Calculated properties

| Formula | Symmetry | Method | Result |
|---|---|---|---|
| ZrMn6AlIn4Sn | P-6m2 | PET-OMat-S (machine-learned potential) | G$_{VRH}$ 48.04 GPa; aggregate Young's modulus Y (VRH) 118.8 GPa; single-crystal elastic constant C11 147.4 GPa; single-crystal elastic constant C12 53.61 GPa; single-crystal elastic constant C13 22.78 GPa; single-crystal elastic constant C33 184.5 GPa |
| weberite-type TaY$_3$O$_7$ | C222$_1$, orthorhombic | MACE-MPA-0+D3(BJ) (machine-learned potential) | G$_{VRH}$ 81.82 GPa; aggregate Young's modulus Y (VRH) 205.9 GPa; Poisson's ratio (Voigt–Reuss–Hill average) 0.258; isotropic aggregate V$_P$ 6.314 km s⁻¹; transverse acoustic velocity v$_T$ in polycrystalline form 3.605 km s⁻¹; Debye temperature from elastic constants 501.9 K |